{"formula": "monoclinic HfO2", "sg": "P21/c", "case": "C on O's site next to Zr on Hf's site, charge +3, spin 1/2, on the O site with 3 Hf at a mean 2.08 Å, about C1 symmetry, nucleus: O with 1 C at 1.38 Å, 1 Hf at 2.19 Å and 1 Zr at 2.22 Å, 1.38 Å from the atom with the most spin", "xc": "r2SCAN on HSE06 geometries", "remark": "in a test radical the isotropic part was over 25% off the all-electron value", "isotropic ¹⁷O hyperfine coupling a [MHz]": -20.4, "axial ¹⁷O hyperfine coupling b (A∥ = a + 2b) [MHz]": -17.7}